Formula; Space group; Case; Theory; Remark; Result
ordered Hf0.5Zr0.5O2; Pc, #7; N substituting for O (N_O), O site, 2 Hf + 1 Zr neighbours at a mean 2.11 Å, net moment 0 μB at charge +1 and 1 μB at charge 0; r2SCAN; "a lower electronic state was found; one charge is never the lowest (negative U); one vibration describes it poorly; from an extrapolated curve; such values missed their lab check"; Huang–Rhys factor in charge state 0, starting from the geometry of charge state +1 110
beta-Ga2O3; C2/m; S on O's site, on the O site with 3 Ga neighbours at a mean 1.91 Å, net spin 0 μB at charge +4 and 1 μB at charge +3, in a metastable form at charge +4; DD-r2SCAN; "it has rearranged away from the named sites; the same atoms are lower as another defect; a lower electronic state was found; one charge is never the lowest (negative U); one vibration describes it poorly; from an extrapolated curve; such values missed their lab check"; Huang–Rhys factor in charge state +3, starting from the geometry of charge state +4 84